- hexagonal Ge₂InLa₆ (space group P6̄2m, no. 189), keeping the La₆InSn₂ lattice: HSE06 computed VBM–CBM gap 0.00 eV
- rhombohedral CdHg₃S₃Te (space group R3m, no. 160): LDA bulk elastic modulus 61 GPa
- orthorhombic CoIrRu (space group Pmm2, no. 25): vdW-DF2 density of states within about 0.2 eV of the Fermi energy 1.331 states/eV per atom, spin polarization P close to the Fermi level -0.34 %, largest on-site spin moment 1.087 Bohr magnetons
- CdGeN2 (space group R-3m): HSE06 (remark: doubtful) computed smallest valence-to-conduction band gap at the same k-point 0.384 eV